the gas-phase reaction Zn(iPr-fmd)2 → Zn(iPr-fmd) + iPr-fmd (iPr-fmd: N,N'-diisopropylformamidinato) was studied in a collision-limit estimate on ωB97M-V//PBE0-D3(BJ) (remark: not checked against measurements), where its log10 of an upper bound on the high-pressure rate constant in s⁻¹ at 200 °C equals -19.6, its log10 of an upper bound on the high-pressure rate constant in s⁻¹ at 300 °C equals -12.4 and its log10 of an upper bound on the high-pressure rate constant in s⁻¹ at 400 °C equals -7.4.

Within ωB97M-V/SMD//B3LYP-D4, the second intermediate in the aqueous cleavage of the Si-O bond of Si(NH2)3-OSiH3 (a cluster model of silicon oxynitride) by water (3 further explicit waters, in pure water, associative path; at this point: adduct) is found to have a Si(central)–O(leaving) Wiberg index of 0.57, a partial charge on the central Si from IAO population analysis of 1.77 e and an IAO charge on the leaving O of -1.03 e.

Within ωB97X-D3(BJ), gaseous ZrCl(OH)3 (name: chlorotrihydroxozirconium) is found to have a Zr–Cl distance of 2.378 Å, a distance from the zirconium centre to a ligand oxygen atom of 1.915 Å, an angle Cl-Zr-O of 109 deg and an O-Zr-O bond angle of 110 deg.

Butanal adsorbed on Cu$_2$O(100) with 5.6 bridging OH/nm² (model of native copper oxide) (1.43 nm² supercell, gas pressure 10 Pa) was studied in transition-state theory on rev-vdW-DF2//r2SCAN+rVV10 (remark: not checked against measurements), where its log10(θ) at adsorption-desorption equilibrium for the intact molecule, 250 °C, reactions ignored equals -7.4.

Within PBEsol, Ge at the Σ17 (530)[001] symmetric tilt boundary in bcc Mo (area per solute atom of 0.87 nm²) (remark: only its sign in r2SCAN was checked against measurements) is found to have a change in ideal work of separation per segregant atom, Rice-Wang thermodynamic model, segregant remaining at its as-fractured site (negative if embrittling) of -1.47 eV.

Within r2SCAN ΔSCF on r2SCAN+rVV10 geometries, a Ti atom (bonded to 4 I, and to 2 O of the surface) of intact adsorbed TiI4 on amorphous SiO2 with 4.1 OH per nm² (coverage 0.69 per nm²) (remark: not checked against measurements; one small patch, and a learned potential made the glass; the surface is metastable, as it has a lower form; less sure for a transition metal in a compound) is found to have a core-level Ti 2p3/2 binding-energy shift (relative to Ti bonded to 4 I in gaseous titanium tetraiodide) of -0.68 eV, an initial-state part of the Ti 2p3/2 shift (relative to Ti bonded to 4 I in gaseous titanium tetraiodide) of 0.08 eV and a final-state (screening) part of the Ti 2p3/2 shift (relative to Ti bonded to 4 I in gaseous titanium tetraiodide) of -0.76 eV.

Within PBEsol on r2SCAN+rVV10 geometries, (Mg_Ga, O_N) defect pair at the 180° domain wall parallel to (10-10) in hexagonal wurtzite GaN (IDB* inversion domain boundary, zigzag, net defect charge 0e, x, y, z = (0.333, 0.667, 0) and (0.333, 0.667, -0.5) in the nonpolar parent phase, one defect in every 99 Å² of boundary) (remark: not checked against measurements) is found to have a trapping energy of the defect at the domain wall, positive if attractive of -0.030 eV and an absolute energy difference between the two domains of 0.450 eV.

The reaction O-H* + Ru(tmm)(CO)3 → O-Ru(CO)3(tmm·H)* (Ru(tmm)(CO)3 = tricarbonyl(trimethylenemethane)ruthenium) at a full inhibitor layer of butanethiol (bound by BuSH + OH* → C4H9S* + H2O; 3.3 per nm²) on amorphous HfO2 with 6.7 OH per nm² (1.19 nm² cell, gas at 10 Pa) was studied in transition-state theory on rev-vdW-DF2//r2SCAN+rVV10 (remark: not checked against measurements; from a constrained structure, not a true saddle; one patch of a glass that a learned potential made; the true top may be higher; with estimated vibrations), where its log10(k/s⁻¹) from the adsorbed state at 250 °C equals -12.1.

Within ωB97M-V/SMD//B3LYP-D4, the first transition state in the aqueous cleavage of the Si-O bond of Si(OH)F2-OSiH3 (a cluster model of SiO2) by OH⁻ with N(CH3)4⁺ (3 further explicit waters, etchant at 1 mol/L, its parts already together, associative path; at this point: Si-O forms and 2 H transfers) is found to have a Si(central)–O(leaving) Wiberg index of 0.72, a partial charge on the central Si from IAO population analysis of 1.98 e, an IAO charge on the leaving O of -1.02 e and a WBI(Si–O, forming) of 0.23.

cation-deficient wurtzite AlN with 2.08% of cation sites vacant to compensate Si on 6.25% of cation sites (zero external stress, random alloy modelled by one Al$_{44}$Si$_3$N$_{48}$ SQS) was studied in r2SCAN+rVV10, where its density equals 3.265 g/cm3, its effective polar phonon frequency normal to the c axis equals 670 cm-1 and its effective polar-mode frequency along the c-axis equals 616 cm-1.

Within rev-vdW-DF2, the reaction Ni(PF3)4* → Ni(PF3)3* + PF3* on Al/Ni-terminated NiAl(110) precovered with 4.9 Al(CH3) per nm² (A = 1.64 nm²) (remark: this method missed its lab check on clean surfaces' barriers; only an estimate, as no saddle converged; the clean surface's cell may differ in width) is found to have a transition-state energy relative to that on the clean surface, both referenced to the gas phase of -0.73 eV.

cyclo[CH(O)CHCHCHCHCH] adsorbed on Ru(0001) was studied in rev-vdW-DF2, where its net atoms-in-molecules (AIM) charge of the adsorbate equals -0.79 e, its ΔΦ (after minus before adsorption) at one adsorbate per 1.02 nm² equals -0.76 eV and its highest harmonic wavenumber of the adsorbate equals 3058 cm-1.

Within transition-state theory on r2SCAN+rVV10, a single Zn adatom on bare GaN(10-10) (remark: this method missed its lab check on barriers) is found to have a single-path hopping rate in the second most favorable direction at 25 °C of 0.0099 s⁻¹, a single-path hopping rate in the second most favorable direction at 100 °C of 13 s⁻¹, a single-path hopping rate in the second most favorable direction at 250 °C of 47000 s⁻¹ and a single-path hopping rate in the second most favorable direction at 400 °C of 4.5e+06 s⁻¹.

Within r2SCAN ΔSCF, a Zn atom (with a share of the trapped electrons; neighbours O at 1.90, 2.00 and 2.01 Å; nearest metal In at 2.60 Å; 2.64 Å from the defect) at interstitial H (charge -1; as a hydroxyl; nearest metals Zn at 2.4 Å, Ga at 2.4 Å, Zn at 2.6 Å, Ga at 2.9 Å and Zn at 3.2 Å) in amorphous 1:3:6 indium-gallium-zinc oxide (remark: not checked against measurements; a learned potential made the glass; it may ionize in a larger cell; metals trap two of the electrons, and in HSE06 such forms are almost never as stable as charge +1; without the cell's charged background, about 0.2 eV higher per unit of positive charge) is found to have a ΔE$_B$(Zn 2p) with respect to the pristine-film Zn average of -0.30 eV.

Within rev-vdW-DF2, Ta in place of one Mo atom 1.7 Å below the Si-terminated hexagonal MoSi2(10-11) surface is found to have a Ta height above the topmost atoms of the clean surface of -1.55 Å, a Ta off-centering distance of 0.12 Å, a Ta–Si NN distance of 2.62 Å, a Bader charge on Ta of 0.85 e and a maximal displacement magnitude among host atoms of 0.09 Å.

Within r2SCAN, SiGe (F-43m) with Tl on 6.25% of the Si sites (1.5×10²¹ cm⁻³) (ordered alloy, periodic array of neutral dopants, at the undoped r2SCAN lattice, no spin-orbit coupling) (remark: the same calculation in HSE06 missed its lab check) is found to have a calculated bandgap shift of the undoped host with the same number of holes and a uniform compensating background of 0.032 eV, a conductivity effective mass of the undoped host with an equal hole concentration in jellium of 0.349 m₀ and an unscreened plasma energy of the undoped host at the same hole concentration with a jellium background of 2.41 eV.

The etch step *SnF + *O + HF(g) + HF(g) → *SnF-F + *O-H + HF(g) (HF splitting its H-F bond over SnF and O, with a second HF as the proton's relay) on fluorinated rutile SnO2(110), with 4.7 terminal F and 4.7 bridging F per nm² (in-plane cell area of 1.29 nm²) was studied in r2SCAN+rVV10 (remark: sensitive to the slab's thickness; the saddle covers only a later part of the step), where its Sn-F distance at the transition state (a bond that the reaction forms) equals 2.02 Å, its F-H distance at the transition state (a bond that the reaction forms) equals 1.07 Å, its O-H distance at the transition state (a bond that the reaction forms) equals 1.29 Å, its F-H distance at the transition state (a bond that the reaction breaks, shorter of two) equals 1.11 Å, its F-H distance at the transition state (a bond that the reaction breaks, longer of two) equals 1.24 Å and its lower limit for the imaginary reaction-coordinate frequency of the activated complex equals 588 cm-1.

Within PBEsol ΔSCF on r2SCAN+rVV10 geometries, an N atom (bonded to 2 H and N) of intact adsorbed N2H4 on non-crystalline Al$_2$O$_3$ carrying 7.2 fluorine atoms per nm² of surface (θ = 0.90 nm⁻²) (remark: its lab check passed, but had no case like this; one small patch, and a learned potential made the glass; the surface is metastable, as it has a lower form) is found to have a N 1s binding energy (referenced to the vacuum level of the adsorbate-free surface, calibrated to one measured line) of 407.15 eV.

Within r2SCAN, Ir (space group Fm-3m) (under a constant hydrostatic pressure of 8 GPa, in shear on (111) along [11-2], other stresses relaxed, stress and strain counted from the hydrostatic state) (remark: past the first instability in r2SCAN) is found to have an Ir–Ir distance for the most elongated Ir–Ir neighbor pair under 12.2% shear strain of 2.875 Å, an Ir–Ir distance for the most elongated Ir–Ir neighbor pair under 14% shear strain of 2.905 Å, an Ir–Ir distance for the most elongated Ir–Ir neighbor pair under 15.2% shear strain of 2.928 Å, an Ir–Ir distance for the most elongated Ir–Ir neighbor pair under 17.5% shear strain of 2.970 Å and an Ir–Ir distance for the most elongated Ir–Ir neighbor pair under 21% shear strain of 3.041 Å.

Within r2SCAN, an O atom (neighbours Ga at 1.88 Å (which has 5 O), Zn at 1.88 Å (3 O), In at 2.13 Å (5 O); 2.53 Å from the defect) at an O vacancy holding two H (charge +1; as two H on metals; the missing O was bonded to 2 Ga and 2 Zn; nearest metals Ga at 1.8 Å, Zn at 2.1 Å, Ga at 2.7 Å, Zn at 3.0 Å and Zn at 3.6 Å) in amorphous InGaZnO4 of low density (5.24 g/cm³) (remark: a learned potential made the glass; the structure isn't a minimum in HSE06; this form is never the stable one in HSE06) is found to have a local s spin magnetization inside the PAW sphere of 0.005 electrons and a l = 1 projected spin population in the atom's PAW augmentation sphere of 0.157 electrons.

The etch step (*Ge)SiHF2 + H2O(g) → *GeH + SiHF2(OH)(g) (H2O breaking the last Si-Ge back bond) on Ge(111), with one H on each top Ge atom (1.25 nm² cell) was studied in r2SCAN+rVV10, where its change in the slab's outward dipole per simulation cell on going from the unreacted surface to the saddle point equals 0.19 e Å, its Hirshfeld charge at the saddle point on the Ge atom taking part in the reaction equals -0.08 e, its Hirshfeld charge at the saddle point on the Si atom taking part in the reaction equals 0.53 e, its Hirshfeld charge at the saddle point on the O atom taking part in the reaction equals -0.12 e, its Hirshfeld charge at the saddle point on the H atom taking part in the reaction equals 0.11 e and its post-reaction outward dipole of the simulation cell minus that of the pre-reaction surface (any gas-phase product excluded) equals 0.14 e Å.

the elementary reaction *Al(Me-amd)(CH$_3$)$_2$ → *Al(Me-amd)(CH$_3$) + *CH$_3$ on RhAl(110) (Al/Rh termination) (Me-amd: N,N'-dimethylacetamidinate) was studied in harmonic transition-state theory on RPBE//rev-vdW-DF2 (remark: the reactant is unbound in this method, so this means little), where its lg(k$_{fwd}$/s⁻¹) at 200 °C equals 10.3, its lg(k$_{fwd}$/s⁻¹) at 300 °C equals 10.7 and its lg(k$_{fwd}$/s⁻¹) at 400 °C equals 11.0.

Within ωB97X-D3(BJ), gaseous Fe(dmbd)(CO)2⁻ (doublet, anion of: dicarbonyl(2,3-dimethylbutadiene)iron) is found to have a max. Hirshfeld spin population per carbonyl ligand of -0.10.

monolayer SnS$_2$ on monolayer HfS$_2$ in antiparallel AbC BaC stacking (stacking notation starts at the bottom, capitals mark anions, common in-plane lattice imposed on the layers) was studied in HSE06-D3(BJ) on r2SCAN+rVV10 geometries (remark: not checked against measurements), where its electrostatic potential step Δφ across the slab (vacuum above minus below) equals -34.6 mV.

Within r2SCAN + a Boltzmann size-effect model, tetragonal Co2 Si2 Y1 (space group I4/mmm) ((101) single crystal, transport along [010], fully diffuse surface scattering (p = 0)) (remark: not checked against measurements; its bulk resistivity comes from a calculation that missed its lab check) is found to have a thin-film resistivity at 295 K and 5 nm thickness of 34.9 micro-ohm cm, a thin-film resistivity at 295 K and 10 nm thickness of 26.0 micro-ohm cm and a thin-film resistivity at 295 K and 20 nm thickness of 21.1 micro-ohm cm.

gaseous Ge(NMe2)2 (name: bis(dimethylamido)germanium) was studied in r2SCAN-D4//ωB97X-D3(BJ) (remark: not checked against measurements), where its vertical ionization energy equals 7.25 eV, its adiabatic ionisation energy equals 7.12 eV, its adiabatic electron affinity equals 0.18 eV and its VDE (anion) equals 0.56 eV.

Interstitial H in β-Si3N4 (space group P63/m) (net spin 0 μB at charge +1 and 1 μB at charge 0, in a metastable form at charge 0) was studied in DD-r2SCAN + one-dimensional multiphonon theory with HSE06 coupling (remark: one charge is never the lowest (negative U); from an extrapolated curve; other routes probably dominate; near or past the s-wave limit, so it only shows fast capture; such values missed their lab check badly, and real capture can be far faster), where its direct non-radiative multiphonon capture cross-section for electrons at room temperature, defect initially in charge state +1 equals 3.6e-13 cm².

the cobalt–silver neutral-atom pair in isolation (lowest electronic state identified) was studied in scalar-relativistic r2SCAN, where its energy of the next electron configuration found above the lowest at 1 Å separation equals 0.09 eV, its energy of the next electron configuration found above the lowest at 1.1 Å separation equals 0.21 eV, its energy of the next electron configuration found above the lowest at 1.2 Å separation equals 0.27 eV, its energy of the next electron configuration found above the lowest at 1.3 Å separation equals 0.37 eV, its energy of the next electron configuration found above the lowest at 1.4 Å separation equals 0.24 eV and its energy of the next electron configuration found above the lowest at 1.5 Å separation equals 0.19 eV.

F atom transfer from adsorbed SiClF$_3$ to the Si-terminated (112) surface of tetragonal WSi$_2$, leaving SiClF$_2$* was studied in rev-vdW-DF2, where its transition-state F–Si bond length for the bond being broken equals 1.77 Å, its TS imaginary mode frequency with a frozen slab (absolute value) equals 38 cm-1, its Q$_{ads}$^TS (Bader, net) equals -0.51 e and its E$_{ZPE}$(TS) − E$_{ZPE}$(IS) equals -0.04 eV.

Interstitial N paired with Mo substituting for Al in cubic Al (space group Fm-3m) (108-site cell, 2.12 Å separation, no common host neighbours, N with 3 Al neighbours) was studied in r2SCAN (remark: not checked against measurements; the interaction reaches far, so further shells and periodic images may matter), where its binding energy E$_b$ (positive values indicate an attractive interaction) equals -0.834 eV.

Within HSE06, interstitial C near the interface of SiO$_2$ with the ±c faces of 4H-SiC (depth 6.8 Å in 4H-SiC, interface 1, (0001) Si-face 4H-SiC against SiO$_2$, 1 C + 2 Si coordinated (charge +2), 1 C + 3 Si coordinated (charge -2)) (remark: one site in one model; this method missed its lab check) is found to have an isotropic C-13 hyperfine coupling of the atom with the largest spin density, charge state +1 of 18.6 MHz.

S at the Σ7 (111) twist grain boundary in fcc Cu (replacing Cu, 0.86 solute atoms per nm²) was studied in LAK + Landauer transport (remark: the same calculation in r2SCAN missed its lab check on pure metals' clean boundaries; the solute changed the boundary's structure; may not be converged), where its impurity-induced excess boundary resistance (resistance × area) equals 0.069 fΩ m², its AR equals 0.173 fΩ m², its ⟨R⟩, average electron reflection probability equals 16.2 % and its G/A (Landauer) equals 0.9350 ×10¹⁵ S/m².